Computed values

Compound; Symmetry; Theory; Energy of mixing from Y2O3 and La2O3 in the C2/m structure [meV/atom]
monoclinic LaY3O6; Cm; HSE06; 18.87